First-principles data

Within WC, PdCu4Bi (space group F-43m) is found to have a formation energy from the elements of 0.01 eV atom⁻¹. ZnIn3PTe2Se2 (space group P1) was studied in r2SCAN+rVV10+SOC (remark: doubtful: it includes the strain energy of another functional's geometry), where its formation energy from the elements equals -0.53 eV atom⁻¹. rhombohedral ordered Mg0.5Cd0.25Zn0.25S (space group R3m) was studied in DFT-r2SCAN, where its formation energy from the elements equals -1.19 eV atom⁻¹. Within vdW-DF2, cubic MgScCo4 (space group F-43m) (remark: doubtful: it includes the strain energy of another functional's geometry) is found to have a formation energy from the elements of -0.24 eV atom⁻¹. Within DFT-PBEsol, rhombohedral Cd3Sn2Se4Te (space group R3m) is found to have a formation energy from the elements of -0.42 eV atom⁻¹. Within PET-OMat-S (machine-learned potential), PdAuCuIn (space group Pmmm) is found to have a formation energy from the elements of -0.27 eV atom⁻¹. Within DFT-PBEsol, MoPt3Cu2 (space group P4/mmm) is found to have a formation energy from the elements of -0.24 eV atom⁻¹. Within DFT-HSE06, tetragonal CoNiSn4 (space group P4/mmm) is found to have a formation energy from the elements of -0.05 eV atom⁻¹. CaAuSi (space group Pmma) was studied in PET-OMAD-S (machine-learned potential), where its formation energy from the elements equals -0.60 eV atom⁻¹. SrCa2Sb2 (space group P-3m1) was studied in DFT-r2SCAN, where its formation energy from the elements equals -1.25 eV atom⁻¹. Within DFT (LDA), rhombohedral ordered Ga0.8Al0.2As0.6Sb0.4 (space group R3m) is found to have a formation energy from the elements of -0.23 eV atom⁻¹. Within DFT-r2SCAN, trigonal Ru3AlNi2 (space group P3m1) is found to have a formation energy from the elements of -0.08 eV atom⁻¹. Within optB88-vdW, Ag2CdVS2Te2 (space group Fmm2) (remark: doubtful: it includes the strain energy of another functional's geometry) is found to have a formation energy from the elements of -0.34 eV atom⁻¹. Within LAK, cubic TaNi3 (space group Pm-3n) (remark: doubtful: it includes the strain energy of another functional's geometry) is found to have a formation energy from the elements of -0.13 eV atom⁻¹. monoclinic Cu2HgSiSTe3 (space group Cm) was studied in DFT-HSE06, where its formation energy from the elements equals -0.28 eV atom⁻¹. Within DFT-PBEsol, rhombohedral SrAgZnGa (space group R3m) is found to have a formation energy from the elements of -0.26 eV atom⁻¹. Within rev-vdW-DF2, monoclinic CuAlSeS (space group Cc) (remark: doubtful: it includes the strain energy of another functional's geometry) is found to have a formation energy from the elements of -0.78 eV atom⁻¹. Within MACE-MPA-0 (machine-learned potential), Ga7As4Sb3 (space group R3m) is found to have a formation energy from the elements of -0.24 eV atom⁻¹. Within DFT (LDA), trigonal AlPbO3 (space group P-31m) is found to have a formation energy from the elements of -2.15 eV atom⁻¹. Within HSE06+D3(BJ), fluorite-type HgF2 (remark: doubtful: it includes the strain energy of another functional's geometry) is found to have a formation energy from the elements of -1.50 eV atom⁻¹. Experiment gives it a formation enthalpy of -422.58 kJ/mol (298 K). hexagonal Hf2GaO (space group P63/mmc) was studied in DFT-PBEsol, where its formation energy from the elements equals -1.38 eV atom⁻¹. Pb5SSe4 (space group C2/m) was studied in GAM, where its formation energy from the elements equals -0.45 eV atom⁻¹. rhombohedral Ba2PdGa (space group R3m) was studied in DFT-HSE06, where its formation energy from the elements equals -0.59 eV atom⁻¹. Within PET-OMAD-S (machine-learned potential), orthorhombic ordered In0.75Al0.25As0.5P0.5 (space group Cmm2) is found to have a formation energy from the elements of -0.26 eV atom⁻¹.